DFT results

| formula | space group | method | result |
|---|---|---|---|
| monoclinic Sr2LaTaO6 | No. 14 | HSE06 | calculated direct band gap 5.53 eV |
| tetragonal KNiFeF6 | No. 131 | r²SCAN | enthalpy of formation -2.62 eV atom⁻¹ |
| cubic RbK2AlF6 | No. 225 | HSE06 | calculated energy band gap 8.13 eV |
| rhombohedral KPF6 | No. 148 | r²SCAN+rVV10 | calculated energy band gap 8.72 eV |
| rhombohedral Ca2La2N3I | No. 166 | HSE06 | calculated energy band gap 1.71 eV |
| rhombohedral Tl3SbSe3 | No. 160 | r²SCAN+rVV10 | magnetic moment 0.00 μ_B/atom |
| tetragonal NaZnP | No. 129 | r²SCAN | magnetic moment 0.00 μ_B/atom |
| BaSr(ClO4)Cl3 | Pmn21 | r²SCAN | enthalpy of formation -1.72 eV atom⁻¹ |